Computed values

Within PBEsol on r²SCAN geometries, zinc diffusing by the vacancy mechanism in Ti2CN (space group No. 141) (ordered compound, not a random alloy, X_Ti–V_Ti pair (X = migrating atom)) (remark: not checked against measurements) is found to have an E_b(solute–vacancy), with E_b > 0 for attraction of -0.07 eV.
Hafnium diffusing by the vacancy mechanism in titanium diboride (TiB2) (space group No. 191) (substitutional on the Ti site, paired with V_Ti) was studied in RPBE on r²SCAN geometries (remark: not checked against measurements; may not be converged with the cell's size), where its E_b(solute–vacancy), with E_b > 0 for attraction equals 0.04 eV.
Within DFT-r2SCAN, tin diffusing by the vacancy mechanism in molybdenum monocarbide (MoC) (space group No. 187) (substitutional on the Mo site, paired with V_Mo) (remark: not checked against measurements; the host rearranges differently round the pair and the lone vacancy) is found to have an E_b(solute–vacancy), with E_b > 0 for attraction of 0.98 eV.
Nickel diffusing by the vacancy mechanism in dipalladium silicide (Pd2Si) (space group No. 189) (substitutional on the Pd site, paired with V_Pd) was studied in RPBE on r²SCAN geometries (remark: not checked against measurements), where its E_b(solute–vacancy), with E_b > 0 for attraction equals 0.05 eV.
Indium diffusing by the vacancy mechanism in titanium(III) nitride (TiN) (space group No. 225) (substitutional on the N site, paired with V_N) was studied in DFT-r2SCAN (remark: not checked against measurements), where its E_b(solute–vacancy), with E_b > 0 for attraction equals 0.26 eV.
Within optB86b-vdW on r²SCAN geometries, yttrium diffusing by the vacancy mechanism in intermetallic IrAl (space group No. 221) (substitutional on the Al site, paired with V_Al) (remark: not checked against measurements) is found to have an E_b(solute–vacancy), with E_b > 0 for attraction of 0.03 eV.
Within RPBE on r²SCAN geometries, La migration by the vacancy mechanism in TaC (space group Fm-3m) (on Ta's site, paired with a vacancy of Ta) (remark: not checked against measurements) is found to have an E_b(solute–vacancy), with E_b > 0 for attraction of -0.05 eV.
Iridium diffusing by the vacancy mechanism in rhodium aluminide (RhAl) (space group No. 221) (starting from Ir_Al + V_Al, lowest-energy pair with Ir moved to the Rh site) was studied in RPBE on r²SCAN geometries (remark: not checked against measurements; the host rearranges differently round the pair and the lone vacancy), where its E_b(solute–vacancy), with E_b > 0 for attraction equals 0.24 eV.